Computed values

Formula; Space group; Case; Method; Electron affinity [eV]; experiment
B4 MgO; -; (10-10) facet, film thickness 8.6 Å; HSE06@PBE; 2.28; MgO (Fm-3m): electron affinity 0.85 eV
hexagonal ordered Sr0.5Ca0.5O; P-6m2; (11-20) facet, film thickness 6.8 Å; PBE+D3(BJ); 1.22; -